Calculated properties

Compound & Case & Theory & Remark & Bader charge of the reacting O atom at the transition state [e] & Bader charge of the reacting H atom at the transition state [e] & Bader charge of the reacting Ru atom at the transition state [e] & Bader charge of the reacting C atom at the transition state [e] \\
\hline
methylated amorphous SiO₂ with 2.8 × 10¹⁴ Si-CH₃/cm² and 1.4 × 10¹⁴ OH/cm² (SiOCH model) & reaction O-H* + Ru(cymene)(chd) → O-Ru(chd)(cymene·H)* (Ru(cymene)(chd) = (1,3-cyclohexadiene)(p-cymene)ruthenium) at a full inhibitor layer of acetic acid (bound by AcOH + OH* → C2H3O2* + H2O; 0.7 per nm²), surface cell area 1.45 nm² & r2SCAN+rVV10 & an unconfirmed saddle; one patch of a glass that a learned potential made; the slab may have a lower form & -1.42 & 0.35 & 0.76 & -0.14 \\